DFT results

delta-Pd<sub>2</sub>Al<sub>3</sub> (space group P-3m1)
functional: DFT-r2SCAN
interband ε2 (0.5 eV): 25
interband ε2 (0.75 eV): 18
interband ε2 (1 eV): 9.3
interband ε2 (1.25 eV): 8.5
interband ε2 (1.5 eV): 12
interband ε2 (2 eV): 18

Ca2CuSi2 (space group C2/m)
functional: DFT-r2SCAN
absorption of a small sphere in water (400 to 700 nm): 12 μm²/μm³
absorption of a small sphere in water (700 to 1350 nm): 7.2 μm²/μm³

La<sub>3</sub>HfN<sub>4</sub> (space group Cmmm)
functional: DFT-r2SCAN
field gradient Vzz (Hf): -19.9 ×10²¹ V/m²
field gradient's asymmetry (Hf): 0.41
quadrupole coupling size (Hf): 1619 MHz
highest NQR line (Hf): 341 MHz

ZrTaGaC (space group P-6m2)
functional: DFT-r2SCAN
reflectance (450 nm): 49 %
reflectance (550 nm): 49 %
reflectance (633 nm): 49 %
reflectance (650 nm): 49 %